[r²SCAN+U] Mg10 Mn3 O16 (C2/m): density = 3.85 g/cm³, energy above competing phases = 71 meV/atom
[r²SCAN] Hf9 N16 Si8 (C2/m): density = 8.28 g/cm³, energy above competing phases = 144 meV/atom, cohesive energy = 6.57 eV/atom, states at Fermi level = 0.15 per eV per atom
[r²SCAN] chalcopyrite ZnSnAs2 (I-42d): density = 5.48 g/cm³, energy above competing phases = -93 meV/atom, cohesive energy = 2.86 eV/atom; vs observed: density 5.53 g/cm³ (298 K, pycnometry)
[PBEsol] RbTh2(AsO4)3 (C2/c): density = 6.09 g/cm³
[r²SCAN] C2 Sc1 Ta1 (R-3m): density = 8.87 g/cm³, cohesive energy = 7.63 eV/atom, states at Fermi level = 0.121 per eV per atom
[r²SCAN+U] O7 Ti1 V2 (Pa-3): density = 2.76 g/cm³
[r²SCAN] Zr2Sn5Te2 (I4/mmm): density = 7.12 g/cm³, energy above competing phases = 169 meV/atom, cohesive energy = 3.91 eV/atom, states at Fermi level = 0.29 per eV per atom
[r²SCAN] Bi2WO6 (bismuth tungstate) (P321): density = 8.89 g/cm³, energy above competing phases = 59 meV/atom, cohesive energy = 5.07 eV/atom; vs observed: Bi2WO6 (Pca21): density 9.5 g/cm³